Simulation summary

Q: What does r2SCAN + transition-state theory with r2SCAN vibrations give for a nickel self-interstitial in Ni₂Si [Pnma, #62] (remark: this method missed its lab check on diffusion in compounds)?
A: The log10 D_d ∥ c (defect diffusivity in cm²/s, T = 300 °C) is -4.4.

Q: What does r2SCAN+rVV10 on r2SCAN geometries give for one impact of a neutral 25 eV Ar atom on HCl-treated α-cristobalite SiO₂(101), 4.9 single silanols and 2.5 added HCl per nm² (incident along the normal, aimed at a point 0.1 Å from the highest Si atom, on a line that passes 1.16 Å from H 0.5 Å above the top and 0.81 Å from O 0.1 Å below the top, slab at 0 K) (remark: not checked against measurements; a longer run might end differently; one trajectory, not a mean)?
A: The post-impact energy of the relaxed slab and all species leaving it, kinetic energy excluded, with respect to the original slab and the isolated projectile is 0.68 eV.

Task: estimate the DFT (r2SCAN) result for C substituting for Si at the metastable form of the coincidence interface of Si-terminated NiSi2(111) with N-terminated TiN(111) (one impurity atom per 0.88 nm², near-coincidence match of 7:12 surface cells, in-plane rotation 10.9°, misfit accommodated by straining TiN -2.8% and -2.8%) (remark: not checked against measurements; an idealized interface, with no sites tried inside the TiN; the clean interface may be only metastable; the conductor would break within itself first; the fracture surfaces are metastable).
Answer: free-surface segregation energy from its most stable form, off the lattice sites beside an empty Si site, in bulk NiSi2 (negative if bound) (solute on the NiSi2 fracture surface) -1.60 eV

Task: estimate the RPBE on r2SCAN geometries result for a substitutional silicon dopant in Al [Fm3̄m, #225] (remark: not checked against measurements).
Answer: solution energy of Si relative to bulk Si 0.51 eV

Q: What does CCSD(T)//ωB97X-D3(BJ) give for the gas-phase dissociative electron attachment e⁻ + Sn(allyl)Cl3 → Sn(allyl)Cl2 + Cl⁻ (remark: not checked against measurements)?
A: The thermochemical threshold E_th(0 K) is 0.17 eV.

Task: estimate the r2SCAN ΔSCF result for a nitrogen-site vacancy paired with titanium on the silicon site in β-Si₃N₄ [P6₃/m, #176] (charge +3, on the N site with 3 Si at 1.73 Å, atom: Ti with 4 N at 1.85 to 2.27 Å, part of the defect) (remark: such values missed their lab check, which had only other elements; less sure, as charge may have moved towards the hole).
Answer: Ti 2p XPS chemical shift vs. Ti on the Si site (q = 0) 1.84 eV and final-state contribution to the Ti 2p core-level shift relative to Ti on the Si site in charge state 0 -0.36 eV

Task: estimate the r2SCAN on r2SCAN+rVV10 geometries result for an O atom (bonded to C and Al, and to Cu of the surface) of intact adsorbed AlMe2(OiPr) on uncovered (111) face of copper (adsorbate coverage of 0.67 per nm²).
Answer: initial-state Bader charge of O (no core hole) -1.33 e, final-state Bader charge of O, including the core-hole charge -0.81 e and Bader electrons gained by the adsorbate upon core-hole creation (overestimates the charge transfer) 0.43

Task: estimate the LAK on r2SCAN geometries result for an O atom (bonded to 1 In and 3 Zn; 2.82 Å from the defect) at two interstitial H from a split H2 (charge 0; as one H on metal and a hydroxyl; the metals nearest to either H are Zn at 1.7 Å, Zn at 1.8 Å, In at 2.7 Å, Zn at 2.7 Å and Zn at 2.7 Å) in amorphous indium gallium zinc oxide with an atomic ratio of In:Ga:Zn = 5:1:6 (remark: such values missed their lab check; a learned potential made the glass).
Answer: ¹⁷O quadrupolar coupling constant C_Q -2.15 MHz

Q: What does transition-state theory on rev-vdW-DF2//r2SCAN+rVV10 give for the ligand transfer F* + Hacac → acac* + HF, which hands acac to a top Ga atom (originally bonded to 5 F) on amorphous GaF₃ model (A = 1.39 nm² per surface cell) (remark: r2SCAN+rVV10 missed its lab check on barriers; a lower path may exist; one site of one small amorphous model; the products lie above the transition state)?
A: The log10 k (k in s⁻¹) at 150 °C, starting from the adsorbed state is 3.1, the log10 k (k in s⁻¹) at 250 °C, starting from the adsorbed state is 4.9 and the log10 k (k in s⁻¹) at 350 °C, starting from the adsorbed state is 6.2.

Task: estimate the DD-RSH-CAM result for Bi on B's site in BN [F-43m].
Answer: nearest-neighbour Bi–N distance, charge state +2 1.91 Å, displacement of Bi from the lattice site in charge state +2 0.01 Å, nearest-neighbour Bi–N distance, charge state +1 1.97 Å, displacement of Bi from the lattice site in charge state +1 0.00 Å, nearest-neighbour Bi–N distance, charge state 0 2.01 Å and displacement of Bi from the lattice site in charge state 0 0.02 Å

Q: What does r2SCAN+rVV10 give for a Pca2_1 ZrO₂ (100) slab in vacuum (6 cation layers) (c-axis polarization, 2 NH₃ added to each side of the slab, in-plane cell area 26 Å²) (remark: not checked against measurements; the bare film is only metastable; sensitive to the arrangement of H)?
A: The ionization energy shift with respect to the bare film (referenced to the bulk band edge, average of both faces) is -3.47 eV.

Task: estimate the hybrid DFT (HSE06) result for C on O's site next to Ga on In's site in bixbyite In2O3 [Ia-3] (charge +3, spin 1/2, on the In site with 6 O at a mean 2.19 Å, about C1 symmetry, nucleus: In with 5 O at 2.09 to 2.20 Å, with the most spin) (remark: probably depends on the cell's size).
Answer: C_Q(¹¹⁵In) 199 MHz, asymmetry parameter η 0.53, local spin population from Voronoi analysis 0.089 electrons, integrated s spin density inside the atomic PAW sphere 0.029 electrons, atomic p spin population ρ_p (PAW sphere) 0.009 electrons and atomic d spin population ρ_d (PAW sphere) 0.003 electrons

Q: What does hybrid DFT (HSE06) give for interstitial O near the interface of Al2O3 on GaN(0001) (3.8 Å into the amorphous Al2O3 from interface 1, the Ga face, (0001), of GaN against Al2O3, bonded to 2 Al + 1 O at charge 0, bonded to 3 Al at charge -2) (remark: one site in one model; this method missed its lab check)?
A: The Hubbard U of the defect level, U_eff, with q = -1 as the middle charge state is -0.47 eV.

Q: What does LAK on r2SCAN geometries give for an O atom (bonded to 3 In at 2.09 to 2.19 Å) in amorphous indium gallium zinc oxide with an atomic ratio of In:Ga:Zn = 3:1:1 (quenched, defect-free, sample ID 6) (remark: such values missed their lab check; a learned potential made the glass)?
A: The ¹⁷O quadrupolar coupling constant C_Q is 3.84 MHz.

Q: What does r2SCAN+rVV10 give for the reaction Sr* + F* + Hdmae(g) → Sr(dmae)* + HF(g) (dmae = 2-dimethylaminoethoxide) at a top Sr atom (originally bonded to 7 F) on SrF₂ (111) (A = 1.29 nm² per surface cell) (remark: not checked against measurements)?
A: The reaction energy for uptake of the ligand is 0.37 eV.

Q: What does HSE06 on r2SCAN+rVV10 geometries give for (Li, Ta) co-doped layered hexagonal GaN with 8.33% Li and 8.33% Ta on the cation sites, layers held flat (fully relaxed, single Ga₄₀Li₄Ta₄N₄₈ SQS) (remark: not checked against measurements)?
A: The energy referenced to the wurtzite polymorph is 266.6 meV per formula unit.

Task: estimate the hybrid DFT (HSE06) result for a Ge dangling bond (backed by three O) with added NH2 near the interface of GeO2 on Ge(001) (3.6 angstroms inside the GeO₂ (amorphous) from interface 2) (remark: one site in one model; shallow levels aren't counted; a lower structure may be missing).
Answer: stable defect charge state q from VBM to CBM of Ge 0.00 e

Task: estimate the PBE0-D3(BJ)/SMD//B3LYP-D4 result for the wet-etch step in which aqueous F⁻ breaks the Si-O bond of the SiGe cluster model SiH(GeH₃)₂-OH (extra explicit waters: 3, etchant: 1 M, mechanism: associative) (remark: this method missed its lab check; rough, as its top isn't a saddle).
Answer: Gibbs free energy barrier at 25 °C (largest rise from the reactants or any preceding minimum) 90.3 kJ/mol and lg(k/s⁻¹) per bond from Eyring theory at 25 °C and c(etchant) = 1 mol/L -3.0

Task: estimate the DFT (LDA) result for an SnS-type monolayer of SnGeS2 (Ge and S above, Sn and S below) (in a form with the polar displacement along the diagonal, on its own relaxed lattice) (remark: not checked against measurements).
Answer: total-energy difference E − E(polar) 16.14 meV per 4-atom cell

Q: What does r2SCAN+rVV10 give for an anatase TiO₂ supercell of 16 formula units with 1 La and 1 Sb substituting for Ti (stress-free P1 structure, lowest-energy arrangement identified) (remark: not checked against measurements; functionals give different space groups)?
A: The mean bond distance around Ti is 1.940 Å, the smallest nearest-neighbor distance around Ti is 1.708 Å, the effective coordination number (ECN) of titanium is 5.7, the largest deviation of Ti from its ideal lattice site is 0.37 Å, the mean bond distance around Sb is 1.989 Å and the smallest nearest-neighbor distance around Sb is 1.972 Å.

Task: estimate the DFT (r2SCAN) result for an aluminum-site vacancy paired with zinc on the aluminum site in w-AlN (total spin moment of 3 μB in the +1 charge state and 2 μB in the 0 charge state) (remark: the same atoms are lower as another defect; the spin is unsure; may be a broken-symmetry spin state; this method missed its lab check).
Answer: E(0/+1) - E_VBM 0.11 eV and E_CBM - E(0/+1) 4.80 eV

Q: What does rev-vdW-DF2 give for CHCHCHCHCCC on O/Mo(110) at an O precoverage of 10.7 atoms/nm² (lateral cell area: 1.12 nm²) (remark: the layer rearranges into a higher form than its reference, and a lower one may exist; the layer has a lower arrangement that the search missed)?
A: The nearest-neighbour C_ads–Mo_surf distance is 2.01 Å and the r_max(C–C), adsorbate-internal bonds is 1.44 Å.

Q: What does PBE0-D4//rev-vdW-DF2 give for solid Ti(C4H10Se)2Cl4 (C4H10Se has SMILES CC[Se]CC) (molecular crystal, space group P21/c, 4 formula units per primitive cell) (remark: the same calculation in rev-vdW-DF2 missed its lab check on differences between like compounds; melting and decomposition are ignored; this method overstates metal-organics' vapor pressures, on average over tenfold)?
A: The vapour pressure at 25 °C expressed as log₁₀(p/Pa) is -3.0, the vapour pressure at 125 °C expressed as log₁₀(p/Pa) is 2.1, the vapour pressure at 175 °C expressed as log₁₀(p/Pa) is 3.8, the vapour pressure at 225 °C expressed as log₁₀(p/Pa) is 5.1 and the T_sub(P_vap = 1 Torr) is 398 K.

Task: estimate the DFT (r2SCAN) result for an O atom (of a hydroxyl; neighbours Zn at 2.08 Å (which has 5 O), In at 2.17 Å (6 O), In at 2.32 Å (6 O); H at 0.981 Å; 0.98 Å from the defect) at interstitial H (charge -1; as a hydroxyl; nearest metals In at 2.2 Å, In at 2.5 Å, Zn at 2.5 Å, In at 2.9 Å and Zn at 3.2 Å) in amorphous In-Zn oxide (In:Zn = 2:1) (remark: not checked against measurements; a learned potential made the glass; it may ionize in a larger cell; metals trap two of the electrons, and in HSE06 such forms are almost never as stable as charge +1; without the cell's charged background, about 0.2 eV higher per unit of positive charge; with the core hole its sign may differ).
Answer: O 1s binding energy shift without final-state effects, relative to the O average in the defect-free film 0.90 eV and O 1s BE shift (initial state only, same atom, defective minus pristine) 0.92 eV